Simulation summary

Q: What does rev-vdW-DF2 give for BaPbBr [R-3m] (remark: without LO-TO splitting)?
A: The top optical phonon is 122 cm-1.